r²SCAN run on zinc monosulfide (ZnS) (P6₃mc, #186), cleavage along the (0001) plane, wurtzite phase, 2.34 Å gap between atomic planes at the cut, one surface ending in Zn, the other in S finished: tensile stress across the cleavage plane when rigidly opened by 1.05 Å = 14.9 GPa, tensile stress across the cleavage plane when rigidly opened by 1.4 Å = 12.0 GPa, tensile stress across the cleavage plane when rigidly opened by 1.9 Å = 7.25 GPa, tensile stress across the cleavage plane when rigidly opened by 2.6 Å = 3.39 GPa, tensile stress across the cleavage plane when rigidly opened by 3.6 Å = 1.20 GPa
GGA-PBEsol run on cobalt metal (Co) (P6₃/mmc, #194), cleavage fracture on a (0001) plane decorated with La_Co substitutional defects, 4.78 La atoms/nm² (1 per 4 primitive surface cells), charge-neutral supercell, cleaved between atomic layers 1.98 Å apart finished: tensile stress across the cleavage plane when rigidly opened by 2.2 Å = 5.40 GPa
r²SCAN run on titanium(III) nitride (TiN) (Fm3̄m, #225), cleavage fracture on a (100) plane decorated with O_N substitutional defects, 2.79 O/nm² (1 per 4 in-plane primitive cells), charge-neutral cell, cleaved between planes 2.12 Å apart, Ti and N in the outermost layer of both faces finished: tensile stress across the cleavage plane when rigidly opened by 2.2 Å = 2.44 GPa
r²SCAN run on titanium monosilicide (TiSi) (Pnma, #62), cleavage along the (001) plane, FeB-type, b < c < a, cut at an interlayer spacing of 1.28 Å, symmetric Ti termination finished: tensile stress across the cleavage plane when rigidly opened by 0.15 Å = 17.9 GPa, tensile stress across the cleavage plane when rigidly opened by 0.3 Å = 28.0 GPa, tensile stress across the cleavage plane when rigidly opened by 0.45 Å = 32.4 GPa, tensile stress across the cleavage plane when rigidly opened by 0.54 Å = 33.1 GPa, tensile stress across the cleavage plane when rigidly opened by 0.6 Å = 32.9 GPa, tensile stress across the cleavage plane when rigidly opened by 0.8 Å = 29.4 GPa
r²SCAN run on copper (Cu) (Fm3̄m, #225), cleavage fracture on a (100) plane decorated with S_Cu substitutional defects, 3.92 S atoms/nm² (1 per 4 primitive surface cells), charge-neutral supercell, cleaved between atomic layers 1.79 Å apart finished: tensile stress across the cleavage plane when rigidly opened by 0.25 Å = 13.5 GPa, tensile stress across the cleavage plane when rigidly opened by 0.45 Å = 16.9 GPa, tensile stress across the cleavage plane when rigidly opened by 0.55 Å = 17.2 GPa, tensile stress across the cleavage plane when rigidly opened by 0.65 Å = 16.9 GPa, tensile stress across the cleavage plane when rigidly opened by 0.9 Å = 15.0 GPa, tensile stress across the cleavage plane when rigidly opened by 1.4 Å = 9.37 GPa
r²SCAN run on carborundum (SiC) (P6₃mc, #186), cleavage along the (0001) plane, 6H crystal split into Si- and C-terminated halves between atomic planes separated by 1.89 Å finished: tensile stress across the cleavage plane when rigidly opened by 1.05 Å = 45.2 GPa, tensile stress across the cleavage plane when rigidly opened by 1.4 Å = 24.4 GPa, tensile stress across the cleavage plane when rigidly opened by 1.9 Å = 8.64 GPa, tensile stress across the cleavage plane when rigidly opened by 2.6 Å = 2.53 GPa, tensile stress across the cleavage plane when rigidly opened by 3.6 Å = 0.51 GPa
r²SCAN run on cobalt disilicide (CoSi₂) (Fm3̄m, #225), cleavage fracture on a (111) plane decorated with As_Si substitutional defects, fluorite prototype, 2.05 As/nm² or 1 per 4 primitive cells in the plane, uncharged cell, cleavage between planes with d = 1.53 Å, Si outermost on both fracture surfaces finished: tensile stress across the cleavage plane when rigidly opened by 2.2 Å = 1.73 GPa
r²SCAN run on iridium (Ir) (Fm3̄m, #225), cleavage along the (110) plane, cleaved between atomic layers spaced 1.36 Å apart (remark: r2SCAN probably overstates the clean faces' magnetism) finished: tensile stress across the cleavage plane when rigidly opened by 0.15 Å = 25.1 GPa, tensile stress across the cleavage plane when rigidly opened by 0.3 Å = 36.8 GPa, tensile stress across the cleavage plane when rigidly opened by 0.45 Å = 40.6 GPa, tensile stress across the cleavage plane when rigidly opened by 0.52 Å = 40.8 GPa, tensile stress across the cleavage plane when rigidly opened by 0.6 Å = 40.5 GPa, tensile stress across the cleavage plane when rigidly opened by 0.8 Å = 38.3 GPa
GGA-PBEsol run on FeNi (P4/mmm), cleavage on the (001) plane, L10 structure, cut between atomic planes 1.77 Å apart, with Ni outermost on one side and Fe on the other finished: tensile stress across the cleavage plane when rigidly opened by 1.4 Å = 21.6 GPa, tensile stress across the cleavage plane when rigidly opened by 1.9 Å = 12.0 GPa, tensile stress across the cleavage plane when rigidly opened by 2.6 Å = 4.46 GPa, tensile stress across the cleavage plane when rigidly opened by 3.6 Å = 0.77 GPa